With r2SCAN meta-GGA, we obtain for TiW3N4 (Pm-3m) a width of the hyperbolic range of photon energy of 0.00 eV, a chroma C* of 4, a lightness L* of 97, a redness a* of -1, a yellowness b* of 4 and a least plasma energy over polarisations of 8.58 eV.